{"compound": "C8H16FeN4Na2O4S2", "space_group": "P21/c", "method": "r2SCAN+rVV10 shifted to the HSE06 gap", "refractive index at 589 nm (at 24° from a)": 1.66, "refractive index at 589 nm (at 46° from c)": 1.70, "refractive index at 589 nm (along b)": 1.73}